DFT results

GGA-PBEsol gives tetragonal Y2HfGa2 (100) in P4/mbm, no. 127 (18.2 Å film) a surface formation energy of 1.74 J m-2.